formula & symmetry & case & theory & remark & result \\
\hline
GaN(10-10), with one F on each top Ga and one H on each top N, after adsorbing 4.1 HF per nm² & - & 0.99 nm² cell & r²SCAN+rVV10 & a rebuilt layer, which a real surface needn't reach & VBM of the upper half of the slab vs. vacuum -7.85 eV; conduction band edge of the slab's upper half on the absolute (vacuum) scale -5.24 eV \\
SiBr3OCH3 + CH3OH → SiBr2(OCH3)2 + HBr (gas-phase protonolysis) & - & - & transition-state theory with Eckart tunneling on r²SCAN-D4//ωB97X-D3(BJ) & the same calculation in ωB97M-V missed its lab check on rates & log10(k∞/cm³ molecule⁻¹ s⁻¹) at 100 °C -22.1; log10(k∞/cm³ molecule⁻¹ s⁻¹) at 200 °C -20.7; log10(k∞/cm³ molecule⁻¹ s⁻¹) at 300 °C -19.7; log10(k∞/cm³ molecule⁻¹ s⁻¹) at 400 °C -18.9 \\
amorphous In-Ga mixed oxide with a molar In-to-Ga ratio of 1:5 & - & Ga atom (neighbours O at 1.86, 1.90, 1.90, 1.91 and 2.05 Å; nearest metal Ga at 2.67 Å; 2.1 Å from the defect) at an O vacancy (charge +2; the missing O was bonded to 3 Ga; nearest metals Ga at 2.1 Å, Ga at 2.5 Å, Ga at 2.8 Å, Ga at 3.1 Å and Ga at 3.2 Å) & r2SCAN & such values missed their lab check; a learned potential made the glass & C_Q(⁷¹Ga) 25.0 MHz; quadrupolar asymmetry parameter ηQ 0.83 \\
amorphous Ga-Zn mixed oxide with a molar Ga-to-Zn ratio of 2:1 & - & O atom (bonded to 3 Ga; 2.57 Å from the defect) at interstitial H (charge -1; as H on metal; nearest metals Ga at 1.5 Å, Ga at 2.5 Å, Ga at 2.8 Å, Ga at 3.0 Å and Ga at 3.1 Å) & HSE06 on r²SCAN geometries & such values missed their lab check; a learned potential made the glass; usually not the lowest form at this charge & ¹⁷O quadrupole coupling C_Q (eQV_zz/h) 5.75 MHz \\
hexagonal WC & #187 & V_C–Br complex, 6 W and 8 C around the Br atom, energy to form the vacancy counted, Br2 gas as the Br source, removed C placed in a pure C reservoir & r2SCAN & not checked against measurements & solution energy E_sol excluding zero-point energy 5.82 eV; E_sol (with ZPE) 5.88 eV \\
amorphous In-Zn mixed oxide with a molar In-to-Zn ratio of 1:1 & - & O atom (bonded to 4 In; 3.83 Å from the defect) at an O vacancy holding one H (charge +1; as H on metal; the missing O was bonded to 2 In and 2 Zn; nearest metals Zn at 1.9 Å, In at 2.1 Å, In at 2.2 Å, Zn at 2.3 Å and Zn at 3.0 Å) & r2SCAN & not checked against measurements; a learned potential made the glass; without the cell's charged background, about 0.2 eV higher per unit of positive charge; with the core hole its sign may differ & initial-state chemical shift of the O 1s binding energy from its mean in the defect-free film -0.16 eV; initial-state O 1s core-level shift (CLS) from the same atom's binding energy in the pristine structure 0.02 eV \\
amorphous Ga-Zn mixed oxide with a molar Ga-to-Zn ratio of 1:1 & - & O atom (bonded to 2 Ga and 2 Zn; 3.12 Å from the defect) (the higher in coupling of 2 such) at an O vacancy holding two H (charge 0; as two H on metals; the missing O was bonded to 2 Ga and 1 Zn; nearest metals Ga at 1.8 Å, Ga at 1.9 Å, Zn at 2.4 Å, Zn at 2.6 Å and Ga at 3.4 Å) & LAK on r²SCAN geometries & such values missed their lab check; a learned potential made the glass; includes a lasting rearrangement of the glass & ¹⁷O quadrupole coupling C_Q (eQV_zz/h) 3.31 MHz \\
cubic diamond (C) & - & Be-vacancy complex (Be_C–V_C), charge -2, spin 1, about C3v symmetry, nucleus: C with 4 C at 1.51 to 1.55 Å, 1.51 Å from the atom with the most spin, mean of 6 alike & DD-PBE0 on HSE06 geometries & - & isotropic ¹³C hyperfine coupling constant -5.95 MHz; dipolar ¹³C hyperfine coupling constant T (A∥ = a_iso + 2T) 1.04 MHz; atomic spin population (Voronoi partitioning) 0.004 electrons \\
a-Si3N4 surface model with 4.3 NH2 sites and 4.3 NH sites per nm² & - & etch step (*N)Si(OH)3 + H2O(g) + H2O(g) → *NH + H2O(g) + Si(OH)4(g) (H2O breaking the last Si-N back bond, with a second H2O as the proton's relay; once the site has reacted with 2 H2O), scission of the 1.75 Å bond at the Si with starting bonds Si-O 1.62, 1.64, 1.64 Å and Si-N 1.75 Å, in-plane cell area 1.16 nm² & rev-vdW-DF2//r²SCAN+rVV10 & not checked against measurements; one patch of a glass that a learned potential made; one site of one small amorphous model; the surface is metastable, as it has a lower form & total adsorption energy of the two co-adsorbed reactants (negative for exothermic adsorption) -1.22 eV \\
electron-impact dissociative ionization of gaseous Pt(OH)(Me-amd) to Pt(OH)⁺ and neutral Me-amd, with 2 electrons leaving & - & Me-amd: N,N'-dimethylacetamidinato & r²SCAN-D4//ωB97X-D3(BJ) & not checked against measurements & thermodynamic energy threshold E_thr at 0 K 13.14 eV \\
amorphous InGaZnO4 with 6.9 OH per nm² & - & band of the antisymmetric C-H stretch of CH3 bonded to N (the lower in wavenumber of 2 such; 2 modes per cell) at the reacting site before the step O-H* + O-SiMe2(NMe2)* → (O)2SiMe2* + HNMe2 (earlier: SiMe2(NMe2)2 binds at O-H and loses NMe2 as HNMe2), 1.2 nm² cell & rev-vdW-DF2 & such values missed their lab check in r2SCAN+rVV10; one small patch, and a learned potential made the glass & intensity-weighted mean harmonic frequency 2942 cm⁻¹ \\
4H-SiC & - & Ga–O defect pair (Ga_Si–O_C), 4H polytype, charge 0, spin 1/2, on the hexagonal site of Si and the quasi-cubic site of C, about C1 symmetry, nucleus: Ga with 3 C at 1.96 Å and 1 O at 2.15 Å, part of the defect, 3.37 Å from the atom with the most spin & HSE06 & - & ⁶⁹Ga quadrupolar coupling constant CQ 84.6 MHz; electric field gradient asymmetry parameter 0.02; atomic spin population (Voronoi partitioning) 0.036 electrons; Ns↑ − Ns↓ in the atom's PAW sphere 0.002 electrons; p contribution to the site's PAW-sphere spin magnetisation 0.016 electrons; Nd↑ − Nd↓ in the atom's PAW sphere 0.001 electrons \\
SiHCl3* → SiHCl2* + Cl* over Ni/Si-terminated NiSi(111) carrying 1.9 dmap/nm² & - & 1.54 nm² cell, dmap: 1-dimethylamino-2-propoxide & rev-vdW-DF2 & this method missed its lab check on clean surfaces' barriers; the layer has a lower arrangement that the search missed; the clean surface was searched harder than the layer; the saddle is mainly another motion than the bond's breaking; the clean surface's cell may differ in width & ΔETS relative to the clean surface (gas-phase reference for both) -0.22 eV \\
sinoite (Si2N2O) & - & B–B defect pair (B_Si–B_Si), energetically preferred configuration in each charge state & r2SCAN & the pair may not be bound; not checked against measurements & relaxation volume of the defect with charge -2, electron chemical potential at the VBM -12.2 Å^3; relaxation volume at charge -2, Fermi level at the bottom of the conduction band -33.5 Å^3; ∂E^f/∂ε_biax, (001) plane, tensile ε > 0, q = -2, EF = VBM 166 meV/%; rate of change of formation energy with axial tensile strain, stress applied along [100] only, charge -2, electron chemical potential at the valence band maximum 39 meV/% \\
α-Al2O3 & - & Mg–Cu defect pair (Mg_Al–Cu_i), charge -1, spin 1/2, about C3 symmetry, nucleus: O with 4 Al at 1.81 to 2.00 Å, 4.38 Å from the atom with the most spin, mean of 3 alike & DD-PBE0 on HSE06 geometries & this charge is never the stable one; the sign means little, as η is near 1 & ¹⁷O quadrupole coupling constant -2.24 MHz \\
Ni substituting for Cu at the coincidence interface of Al-terminated θ-CuAl2(001) with Ta-terminated WC-type TaN(0001) & - & A = 1.08 nm² per solute, coincidence lattice of 3:15 surface meshes, azimuthal rotation 15°, TaN strained by 0.1% and -3.7% & RPBE & not checked against measurements; an idealized interface, with no sites tried inside the TaN & segregation energy at the most stable site, relative to a substitutional site in bulk CuAl2 (negative = favorable segregation) -0.19 eV \\